{"formula": "La4H3FCl8", "sg": "Imm2", "xc": "rVV10", "formation energy from the elements [eV atom⁻¹]": -2.31}
{"formula": "palladium indium antimonide (Pd6InSb)", "sg": "P-6m2", "case": "neutral Pd vacancy (V_Pd) (site 1 of 2), 24-site supercell", "xc": "DFT-HSE06", "D(E) averaged from about 0.4 eV below to about 0.4 eV above EF [states/eV per atom]": 0.305}
{"formula": "PdTl2Br2Cl4 (100)", "sg": "I4/mmm", "case": "10.4 Å thin film", "xc": "SG4", "remark": "doubtful: it includes the strain energy of another functional's geometry", "surface energy σ [J/m²]": 0.05}
{"formula": "HfGeO4", "sg": "P4/nbm", "case": "Ti incorporated on the Hf sublattice (Ti_Hf), 1 out of 8", "xc": "DFT-PBEsol", "substitutional energy [eV]": 2.28}